Calculations on a rhombohedral Bi (01-12) contact to tetragonal CdSiAs2 (110) with r2SCAN+rVV10 with HSE06 band edges (remark: this method failed a lab check: a barrier's change between two metals on one substrate) yield an electron barrier of 0.891 eV and a hole barrier of 0.563 eV.
Calculations on a rhombohedral KTbS2 (10-14)/cubic BaSnO3 (100) stack with r2SCAN+rVV10 with HSE06 band edges (remark: 4f levels left out) yield a valence offset (film less substrate) of 1.92 eV and a conduction offset (film less substrate) of 2.47 eV.
With r2SCAN+rVV10, we obtain for cubic CoSi2 (110)/cubic SrTiO3 (110) (remark: this method failed a lab check: work of separation) a work of separation of 2.02 J/m².
Calculations on an orthorhombic NbB (010) contact to cubic InP (110) with r2SCAN+rVV10 with HSE06 band edges (remark: this method failed a lab check: a barrier's change between two metals on one substrate) yield an electron barrier of 0.522 eV and a hole barrier of 0.859 eV.
With HSE06 + SOC, we obtain for Zn0.375Cd0.625Se/Zn0.3125Cd0.6875S on InP(001) an electron barrier from the first layer into the second of 0.108 eV, a hole barrier from the first layer into the second of 0.461 eV, a calculated first layer's gap of 1.62 eV and a calculated second layer's gap of 2.19 eV.
Calculations on half-Heusler LiAlGe (110)/cubic InP (110) with r2SCAN+rVV10 yield a work of separation of 1.87 J/m², a shortest distance across of 2.41 Å and an interface dipole of -0.456 eV.
Calculations on the WSSe/MoTe2 vdW heterojunction with r2SCAN+rVV10 with HSE06 band edges (remark: this method failed a lab check: barrier for holes) yield a hole barrier from the lower sheet into the upper of 0.160 eV.
Calculations on Immm Nb3B4(001) on Fm-3m Al(111), fit 2 with r2SCAN+rVV10 yield a work of separation of 3.62 J/m², a shortest distance across of 2.51 Å and a contact potential of 0.0242 eV.